First-principles data

Task: estimate the DFT-HSE06 result for H_i near the SiO2/Si0.75Ge0.25(001) interface, Si0.75Ge0.25 coherently strained to Si (5.4 Å deep in the amorphous SiO2 measured from interface #1, number of bonds: 1 to O for charge +1 e, 1 to Si for charge -1 e) (remark: one site in one model).
Answer: total spin moment in charge state 0 1 Bohr magnetons, atomic charge of H in the intrinsic atomic orbital basis, charge state 0 0.01 e and largest Hirshfeld atomic magnetic moment, on H, in charge state 0 0.86 Bohr magnetons

Q: What does B2GP-PLYP-D3(BJ)//ωB97X-D3(BJ) give for the gas-phase bond fission of TiH4 yielding TiH3 + H (remark: not checked against measurements)?
A: The bond dissociation energy at 0 K is 2.27 eV.

Task: estimate the LAK on r2SCAN geometries result for an O atom (bonded to 2 In and 1 Ga; 3.42 Å from the defect) at an O vacancy (charge 0; the missing O was bonded to 1 In and 2 Ga; nearest metals Ga at 1.5 Å, Ga at 1.7 Å, In at 2.4 Å, In at 3.2 Å and Ga at 3.6 Å) in amorphous InGaZnO4 (cooled at 3 K/ps) (remark: such values missed their lab check; a learned potential made the glass).
Answer: NQCC C_Q for ¹⁷O -3.62 MHz

Q: What does ωB97M-V/SMD//B3LYP-D4 give for the aqueous H2O2 etch step on an oxidized Ge nitride surface (cluster Ge(OH)3-NHGe(OH)3, Ge-N bond broken, O-O bond kept) (1 M etchant, 3 more waters treated explicitly, associative channel) (remark: this method missed its lab check)?
A: The complexation free energy at 25 °C (reactant complex minus separated reactants) is 11.6 kJ/mol, the Gibbs free energy of the first intermediate (adduct) relative to the separated reactants at 25 °C is 54.6 kJ/mol, the TS2 free energy referenced to the free reactants (H-transfer step, T = 25 °C) is 57.7 kJ/mol, the Gibbs free energy of the second intermediate (adduct) relative to the separated reactants at 25 °C is 8.9 kJ/mol, the Gibbs energy ΔG of the Ge–N bond-breaking transition state TS3 at 25 °C referenced to infinitely separated reactants is 30.4 kJ/mol and the relative Gibbs energy of the post-reaction complex (25 °C, separated reactants as zero) is 10.5 kJ/mol.

Q: What does r2SCAN+rVV10//rev-vdW-DF2 give for the reaction CH3CHCH* → CH3CCH* + H* on Al/Ir-terminated IrAl(110) (remark: the same calculation in rev-vdW-DF2 missed its lab check)?
A: The transition-state energy relative to the adsorbed reactant is 0.48 eV.

Task: estimate the PBEsol + Landauer transport result for the asymmetric 52.2° grain boundary (3 -4 0)/(2 -11 10) (Σ75) in fcc Ag (remark: the same calculation in r2SCAN missed its lab check; a form of nearly equal energy has another resistance; a lower structure may exist; may depend on the cell's size; may not be converged).
Answer: ASR (area-specific resistance) 0.199 fΩ m², R̄ 15.2 % and Landauer conductance per unit area 0.7633 ×10¹⁵ S/m²

Q: What does DFT-r2SCAN give for MoP [P-6m2, hexagonal] (remark: not checked against measurements)?
A: The bulk Sharvin conductance per unit area in the [11-20] direction at 300 K is 0.600 ×10¹⁵ S/m².

Q: What does scalar-relativistic r2SCAN give for a neutral Be atom interacting with a neutral S atom in vacuum (lowest state found, positive when the dipole vector (− to +) points toward S)?
A: The net electric dipole at a pair distance of 1.3 Å is -4.29 D, the net electric dipole at a pair distance of 1.4 Å is -4.60 D and the net electric dipole at a pair distance of 1.5 Å is -4.88 D.

Task: estimate the scalar-relativistic LDA result for an isolated pair of neutral Tc and Ag atoms (lowest electronic state found, relative to the separate atoms) (remark: not checked against measurements).
Answer: interatomic potential at 0.35 Å 8071.3 eV, interatomic potential at 0.4 Å 5535.1 eV, interatomic potential at 0.45 Å 3932.5 eV, interatomic potential at 0.5 Å 2893.2 eV, interatomic potential at 0.6 Å 1653.5 eV and interatomic potential at 0.7 Å 963.5 eV

Q: What does LAK on r2SCAN geometries give for an O atom (bonded to 4 In at 2.10 to 2.42 Å) in amorphous In-Zn oxide (In:Zn = 5:1) (defect-free, quenched sample 1) (remark: such values missed their lab check; a learned potential made the glass)?
A: The NQCC C_Q for ¹⁷O is 2.79 MHz.

Q: What does DFT-HSE06 give for a H interstitial paired with a H interstitial in monoclinic ZrO2 (global-minimum configuration found for each charge state) (remark: not checked against measurements)?
A: The relaxation volume of the defect with charge 0 is 3.0 Å^3, the formation energy sensitivity to equibiaxial tensile strain in the (001) plane for the defect with charge 0, ∂E_form/∂ε is -75 meV/% and the dE_f/dε (uniaxial stress ∥ [100], tensile ε > 0, q = 0) is -3 meV/%.

Q: What does ωB97X-D3(BJ) give for the reactant complex (RC) of the protolysis TaBr5(g) + HCOOH(g) → Ta(HCOO)Br4(g) + HBr(g) (multiplicity: singlet)?
A: The interatomic distance R(Ta-Br) for the bond cleaved during the reaction is 2.56 angstrom, the bond order (Mayer) of the Ta–Br bond broken on going from reactants to products is 0.90, the interatomic distance R(H-O) for the bond cleaved during the reaction is 0.99 angstrom, the bond order (Mayer) of the H–O bond broken on going from reactants to products is 0.87, the d(Ta–O) for the bond formed by the reaction is 2.22 angstrom and the Mayer bond order for the tantalum–oxygen bond established in the course of the reaction is 0.40.

Task: estimate the r2SCAN+rVV10 result for an isolated Ru adatom at the B step of Ru(0001) (triangular microfacet) whose edge row has Bi in every third site (remark: this method missed its lab check on metal adatoms; the adatom is metastable, as it's lower once it enters or rearranges the surface; the program warned about an electronic state; functionals disagree on its spin; the slab's magnetism may be an artefact; the added element's arrangement is assumed).
Answer: adatom adsorption energy at the lower step edge, referenced to the isolated atom (negative if bound) -5.817 eV

Task: estimate the DFT-HSE06 result for Zn on Al's site near the interface of amorphous Al2O3 on amorphous InGaZnO4 (1.6 Å into the amorphous Al2O3 from interface 1, at a site bonded to 4 O) (remark: one site in one model; shallow levels aren't counted).
Answer: Fermi-level-independent charge state in the band gap of amorphous InGaZnO4 -1 e

Task: estimate the DFT-PBEsol result for rock salt GaN with Ca on 4.17% of the cation sites and Si on 4.17% of the cation sites (stress-free, one quasi-random Ga44Ca2Si2N48 cell) (remark: the same calculation in r2SCAN+rVV10 missed its lab check).
Answer: relative energy (wurtzite phase = 0) 777.9 meV per formula unit

Q: What does r2SCAN+rVV10 give for an unsupported (111) nanosheet comprising 8 cationic layers of orthorhombic Pca21-Hf0.5Zr0.5O2 (polar c axis, alternating Hf/Zr planes, 1 × (F⁻ added to the positive face, O → F on the negative face) per 45 Å² surface cell) (remark: not checked against measurements)?
A: The surface stress f_xx (x along the 7.14 Å cell edge, tensile > 0) is 4.72 N/m, the surface stress in the in-plane direction orthogonal to the 7.14 Å edge of the surface cell (positive values tensile) is 3.19 N/m and the absolute value of the shear surface stress τ_xy with x parallel to the 7.14 Å lattice vector is 0.18 N/m.